gas-phase dissociative ionization e⁻ + Cu(NH2)(acac) → Cu(NH2) + acac⁺ (rearranged) + 2 e⁻, acac: acetylacetonato by ωB97M-V//ωB97X-D3(BJ) (remark: not checked against measurements) -> thermochemical threshold energy at 0 K 11.47 eV
gas-phase dissociative electron attachment e⁻ + HMe-amd → Me-amd + H⁻, parent molecule: N,N'-dimethylacetamidine by CCSD(T)//ωB97X-D3(BJ) (remark: not checked against measurements) -> thermochemical threshold energy at 0 K 3.32 eV
gas-phase dissociative electron attachment e⁻ + MgH(NHMe) → Mg(NHMe)⁻ + H by ωB97M-V//ωB97X-D3(BJ) (remark: not checked against measurements) -> thermochemical threshold energy at 0 K 1.97 eV
gas-phase dissociative ionization e⁻ + Ta(NtBu)H → TaH + NtBu⁺ (rearranged) + 2 e⁻ by r2SCAN-D4//ωB97X-D3(BJ) (remark: not checked against measurements; a ground state's spin is unsure; lacks the spin-orbit correction) -> thermochemical threshold energy at 0 K 12.09 eV